Formula & System & Method & Remark & ⁶⁷Zn quadrupole coupling constant (C_Q) [MHz] \\
\hline
InGaZnO₄ with an amorphous structure & Zn atom (bonded to 5 O; 2.74 Å from the defect) at interstitial H (charge +1; as a hydroxyl; nearest metals Ga at 2.3 Å, Zn at 2.5 Å, Zn at 2.5 Å, In at 2.6 Å and Zn at 2.7 Å) & HSE06 on r²SCAN geometries & such values missed their lab check; a learned potential made the glass & -15.6 \\